compound; case; functional; remark; initial-state average ICOHP of the back bonds to Au left unbroken, for surface Au that gains 1 added F neighbours [eV]; final-state average ICOHP of the unbroken back bonds to Au of surface Au atoms having 1 added F neighbours [eV]
F-covered Au(100) at a coverage of 3.0 F atoms/nm², starting from the clean surface; in-plane supercell area: 1.34 nm2; r2SCAN+rVV10; from a provisional projection; -0.71; -0.64